First-principles data

- spinel MnSc2Se4, at a temperature of 300 K: r2SCAN meta-GGA phononic part of the thermal conductivity 6.0 W/m·K, lattice thermal conductivity without isotope scattering 6.1 W/m·K, phonon thermal conductivity κph in grains of size 100 nm 3.1 W/m·K, phononic thermal diffusivity 3.7 mm²/s, isochoric heat capacity Cv 1.60 MJ/(m³ K), heat-capacity-weighted phonon–phonon linewidth in per cent of frequency 1.3
- inverse spinel MgGa2O4 in Imma, no. 74, at a temperature of 600 K: r2SCAN meta-GGA κ_lat (a axis) 14 W/m·K, b-direction phonon thermal conductivity kph 13 W/m·K, lattice thermal conductivity along the c axis 12 W/m·K